| Formula | Case | Theory | Remark | Highest Γ-point phonon frequency [cm⁻¹] |
|---|---|---|---|---|
| MnP-type nickel monogermanide | under uniaxial strain of +2% in the [001] direction | r²SCAN | without LO-TO splitting | 277 |